First-principles data

Crystal; Space group; System; Functional; Result
Al3SbTe3; Pmm2; (120) surface plane; r2SCAN+rVV10; surface energy 0.54 J/m2
Rb2CuOsO6; I4/m; temperature: 300; Boltzmann equation in PET-MAD, on a structure that the potential relaxed and DFT didn't; "mean lattice thermal conductivity at 300 K by the Boltzmann equation in a learned potential 1.57 W/(m K); lattice thermal conductivity in its best direction at 300 K by the Boltzmann equation in a learned potential 1.98 W/(m K); lattice thermal conductivity in its worst direction at 300 K by the Boltzmann equation in a learned potential 0.74 W/(m K); ratio of the best direction's lattice thermal conductivity to the worst's at 300 K by the Boltzmann equation in a learned potential 2.66; mean lattice thermal conductivity with one isotope of each element at 300 K by the Boltzmann equation in a learned potential 1.57 W/(m K); mean width of the phonons, as a share of their frequency, at 300 K by the Boltzmann equation in a learned potential 6.84 %"
Ni2PdSn4; R-3m; pair: Ni Pd; a learned potential, in random cells that it relaxed and DFT didn't; ordering energy by a learned potential, in cells that it relaxed and DFT didn't 18 meV per atom
cubic CsK2Sb; -; -; an optimally tuned hybrid (PBE-based); "tuned share of exact exchange at short range 31.5 %; spread of the Wannier function that it's tuned on 4.83 Å²"